Simulation summary

According to vdW-DF-cx, orthorhombic Sc2SbS in Pnma, No. 62 (remark: doubtful: it includes the strain energy of another functional's geometry) has a formation energy per atom of -1.6 eV/atom.